Formula, Space group, System, Theory, Remark, Result
amorphous oxide of In and Ga in the atomic ratio 1:1, -, "O atom (bonded to 1 In and 2 Ga; 2.47 Å from the defect) at an O vacancy (charge +2; the missing O was bonded to 1 In and 3 Ga; nearest metals Ga at 2.2 Å, Ga at 2.3 Å, Ga at 2.3 Å, In at 2.7 Å and Ga at 3.0 Å)", r²SCAN, "not checked against measurements; a learned potential made the glass; without the cell's charged background, about 0.2 eV higher per unit of positive charge; with the core hole its sign may differ", initial-state O 1s binding-energy shift (relative to its element's mean in the defect-free film) 0.03 eV; initial-state O 1s binding-energy shift (relative to the same atom without the defect) 0.51 eV
amorphous oxide of Ga and Zn in the atomic ratio 2:1, -, "O atom (bonded to 2 Ga and 1 Zn at 1.79 to 2.01 Å), defect-free, melt-quenched sample 7", HSE06 on r2SCAN geometries, such values missed their lab check; a learned potential made the glass, quadrupole coupling C_Q of ¹⁷O -4.63 MHz
monoclinic ZrO2, P21/c, "Nb on Zr's site next to a vacancy of O, charge -2, spin 1/2, on the O site with 4 Zr at a mean 2.21 Å, about C1 symmetry, nucleus: Nb with 6 O at 2.07 to 2.36 Å, part of the defect and with the most spin", r2SCAN on HSE06 geometries, not checked against measurements, quadrupole coupling eQVzz/h of ⁹³Nb -14.4 MHz
a shorted capacitor of wurtzite Al0.67Sc0.33N (0001) between Ru(0001) electrodes, -, "8 cation planes thick, ordered alloy with zigzag chains of the rarer cation, hcp Ru strained to fit the film, abrupt single-domain model, with 1 N added for each outermost cation at its top interface, polarized away from the top interface", RPBE on r2SCAN+rVV10 geometries, the same calculation in HSE06 missed its lab check, electron barrier (interface that the polarization points away from) 2.21 eV; electron barrier (interface that the polarization points toward) 1.40 eV; hole barrier (interface that the polarization points away from) 0.55 eV; hole barrier (interface that the polarization points toward) 1.36 eV
GaP (gallium phosphide), -, "Cr replacing Ga, charge -2, spin 5/2, about Td symmetry, nucleus: Cr with 4 P at 2.40 Å, part of the defect and with the most spin", r2SCAN on HSE06 geometries, -, net spin on the atom (in its Voronoi cell) 4.093 electrons
clean Mo(110) surface, -, "loss peak (mostly the Si-H stretch of SiH bonded to four Mo) in the infrared difference spectrum (after less before, reacting groups only, field normal to the surface, 20 cm-1 line width) of the step SiH2* → SiH* + H* (earlier: SiH4 dissociates at its bond to H, then the fragment gives H to the face), supercell cross-section 1.1 nm²", r2SCAN+rVV10, not checked against measurements; the product may have lower forms, "infrared intensity lost (per cell, as that of one line of the same height) 33 km/mol"
HCN* → CH* + N* on Si-terminated NbSi₂(101̄2) with 2.0 N nm⁻² preadsorbed, -, cell cross-section 1.53 nm^2, harmonic transition-state theory on rev-vdW-DF2, this method missed its lab check on clean surfaces' barriers; the surface itself rearranges; the search may have missed a lower arrangement of the layer, "log10 of the forward rate constant in s⁻¹ (200 °C) 2.7; log10 of the forward rate constant in s⁻¹ (300 °C) 4.6; log10 of the forward rate constant in s⁻¹ (400 °C) 5.8; log10 of the backward rate constant in s⁻¹ (300 °C, per site at unit coverages) -1.9"
amorphous oxide of In and Ga in the atomic ratio 1:2, -, "O atom (bonded to 2 In and 1 Ga at 1.83 to 2.12 Å), defect-free, melt-quenched sample 4", HSE06 on r2SCAN geometries, such values missed their lab check; a learned potential made the glass, quadrupole coupling C_Q of ¹⁷O 6.06 MHz
"non-crystalline Si₂N₂O with functional groups at areal densities of 1.7 nm⁻² (NH₂), 3.4 nm⁻² (OH) and 3.4 nm⁻² (NH)", -, "etch step (*NH)(*O)Si(OH)2 + H2O(g) → (*NH)Si(OH)3 + *OH (H2O breaking the Si-O back bond; once the site has reacted with 1 H2O), initial d(Si-O) = 1.62, 1.63, 1.66 Å and d(Si-N) = 1.71 Å at the reacting Si, 1.66 Å bond broken, cell area 1.18 nm²", HSE06-D3(BJ)//r2SCAN+rVV10, "its edge-sharing tetrahedra may be unusually reactive; one patch of a glass that a learned potential made; one site of one small amorphous model; the surface is metastable, as it has a lower form", calculated gap of the thin slab with its surface states (with the products adsorbed) 5.04 eV
amorphous oxide of Ga and Zn in the atomic ratio 1:1, -, "90 O atoms, defect-free, melt-quenched sample 5", r²SCAN, such values missed their lab check; a learned potential made the glass, mean size of the quadrupole coupling C_Q of ¹⁷O (over all) 4.35 MHz; mean size of the quadrupole coupling C_Q of ¹⁷O (over the 63 bonded to 3 metals) 4.93 MHz; mean size of the quadrupole coupling C_Q of ¹⁷O (over the 27 bonded to 4 metals) 3.01 MHz
amorphous In-Ga oxide (In:Ga = 2:1), -, nearest metal to an H on metal at an O vacancy holding two H (charge 0), HSE06 ΔSCF on r2SCAN geometries, not checked against measurements; a learned potential made the glass; some sites aren't minima in HSE06; some sites include a lasting rearrangement of the glass, "core-level Ga 2p binding-energy shift (relative to its element's mean in the defect-free film, mean over 9 sites where that is Ga) -0.08 eV; core-level Ga 2p binding-energy shift (relative to its element's mean in the defect-free film, lowest of 9 sites where that is Ga) -0.42 eV; core-level Ga 2p binding-energy shift (relative to its element's mean in the defect-free film, highest of 9 sites where that is Ga) 0.42 eV; scatter (1σ) of the core-level Ga 2p binding-energy shift (over 9 sites where that is Ga) 0.28 eV; core-level Ga 2p binding-energy shift (relative to its element's mean in the defect-free film, mean over the 5 sites where it's bonded to 3 O and 1 H) 0.00 eV; core-level Ga 2p binding-energy shift (relative to its element's mean in the defect-free film, mean over the 4 sites where it's bonded to 4 O and 1 H) -0.18 eV"
pre-reaction complex of the gas-phase protolysis Al(C₂H₅)Cl₂ + HCl → AlCl₃ + C₂H₆, -, spin-zero state, ωB97X-D3(BJ), -, entropy at 298 K and 1 bar relative to the separated reactants -123.1 J/(mol K); total Hirshfeld charge on the first reactant's atoms -0.24 e
lanthanum interstitial in amorphous GeO₂, -, "ground-state site in each structural model, averaged over models", r2SCAN+rVV10 on r2SCAN geometries, not checked against measurements; a learned potential made the glass; charge or spin leaves the guest in some cells, transition level above valence band (+1/0) 3.71 eV
amorphous ZrF4, -, "reaction Zr* + 4 F* + 4 Al(CH3)3(g) → Zr vacancy + Zr(CH3)4(g) + 4 AlF(CH3)2(g) at a top Zr atom (originally bonded to 6 F), 1.39 nm² cell", ωB97M-V//r2SCAN+rVV10, r2SCAN+rVV10 missed its lab check on which materials etch; one site of one small amorphous model, overall reaction energy per atom removed 4.35 eV
rhombohedral yttrium oxyfluoride, "R3̄m, No. 166", "vanadium replacing Y, chemical potentials referenced to the elemental phases", r2SCAN with HSE06 band edges, not checked against measurements, formation energy with Fermi level in mid gap 4.50 eV; most stable charge with Fermi level in mid gap 0.00 e
BN, F-43m, "C on B's site next to a vacancy of B, charge +1, spin 3/2, about Cs symmetry, nucleus: N with 1 C at 1.45 Å and 2 B at 1.56 Å, 2.82 Å from the atom with the most spin", r2SCAN on HSE06 geometries, -, quadrupole coupling eQVzz/h of ¹⁴N 2.49 MHz; net spin on the atom (in its Voronoi cell) 0.384 electrons
reaction Hf(NH3)Cp2Cl* → HfCp2Cl* + NH3* on Hf/N-terminated HfN(100), -, -, rev-vdW-DF2, -, Hf-N distance in the transition state (breaking bond) 2.92 Å; magnitude of the transition state's imaginary frequency (rigid slab) 181 cm-1; net Bader charge on the adsorbate in the transition state -0.45 e; zero-point correction to the forward barrier 0.03 eV
"aqueous MoO₂(OH)-OMoO₂OH + F⁻ reaction (Mo–O cleavage, MoO₃ cluster model)", -, "no extra explicit waters, [etchant] = 1 mol/L, route where the incoming group first coordinates the metal", LC-ωPBE-D3(BJ)/SMD//B3LYP-D4, "this method missed its lab check; the vibrations don't confirm a saddle; includes the metal's uptake of water; the metal may hold too few waters; with so few waters the separated reactants lie too high, so the etchant seems too reactive; forms with a further bridge, which can be much lower, were left out", "Gibbs energy of the second transition state relative to the separated reactants (Mo-O breaks, 25 °C) -73.2 kJ/mol"
4H-silicon carbide, "P6₃mc, No. 186", "Ti replacing Si next to interstitial F, lowest-energy configuration for each charge state", HSE, not checked against measurements, "change in formation energy at a hydrostatic volume change of -1.5% (charge +1, Fermi level at the valence band top) 330 meV; change in formation energy at a hydrostatic volume change of +1.5% (charge +1, Fermi level at the valence band top) -319 meV; change in formation energy at -2% biaxial strain in the (001) plane (charge +1, Fermi level at the valence band top) 676 meV; change in formation energy at +2% biaxial strain in the (001) plane (charge +1, Fermi level at the valence band top) -473 meV; change in formation energy at -1% strain under uniaxial stress along [100] in the most favourable orientation (charge +1, Fermi level at the valence band top) 177 meV; change in formation energy at +1% strain under uniaxial stress along [100] in the most favourable orientation (charge +1, Fermi level at the valence band top) -82 meV"
"In-Ga-Zn oxide (amorphous, 3:2:1 metal atomic ratio)", -, "O atom (bonded to 2 In, 1 Ga and 1 Zn; to 2 In and 1 Ga without the defect; 3.01 Å from the defect) at an O vacancy holding one H (charge +1; as H on metal; the missing O was bonded to 1 In, 1 Ga and 1 Zn; nearest metals Ga at 1.8 Å, In at 2.1 Å, Zn at 2.3 Å, Ga at 3.1 Å and In at 3.7 Å)", r²SCAN, "such values missed their lab check; a learned potential made the glass; the sign means little, as η is near 1", quadrupole coupling C_Q of ¹⁷O 2.95 MHz; field-gradient asymmetry η 0.99
GaN (gallium nitride), "F4̄3m, No. 216", "tensile loading in the [111] direction, uniaxial stress state", r²SCAN, -, Young's modulus (at small strain) 376 GPa
ordered Hf₀.₅Zr₀.₅O₂, "Pc, No. 7", "N replacing O next to Sc replacing Hf, ordered alloy, lowest-energy configuration for each charge state", DD-r2SCAN, its two charges lie on unlike sites or axes; not checked against measurements, transition level above valence band (+1/0) 2.50 eV; pressure coefficient of the transition level's height above the valence band (+1/0) -2 meV/GPa; pressure coefficient of the transition level's depth below the conduction band (+1/0) 15 meV/GPa
"adsorbed WOF₄ on tetragonal WSi₂(112) (Si termination, Si precoverage 14.5 nm⁻²)", -, cell cross-section 1.24 nm^2, RPBE//rev-vdW-DF2, the same calculation in rev-vdW-DF2 missed its lab check on clean surfaces; an adsorbed state may be short-lived; the search may have missed a lower arrangement of the layer, adsorption energy (negative if bound) -0.05 eV; change in adsorption energy from the clean surface (positive if weaker) -0.03 eV
(001)-oriented polar orthorhombic Hf₀.₅Zr₀.₅O₂ film (space group Pca2_1) between two short-circuited RuAl(110) electrodes, -, "8 cation planes thick, ordered alloy, CsCl-type RuAl strained to fit the film, abrupt single-domain model, polarization counted from cubic fluorite, with 1/2 F added for each outermost cation at its top interface, polarized away from the top interface, at the interface that the polarization points toward", r2SCAN+rVV10, not checked against measurements; the film reconstructed here, areal density of contacts from the film's O to the electrode's Al 5.0 per nm²; shortest length of contacts from the film's O to the electrode's Al 1.83 Å; mean length of contacts from the film's O to the electrode's Al 1.91 Å; areal density of contacts from the film's O to the electrode's Ru 6.3 per nm²; shortest length of contacts from the film's O to the electrode's Ru 2.17 Å; mean length of contacts from the film's O to the electrode's Ru 2.30 Å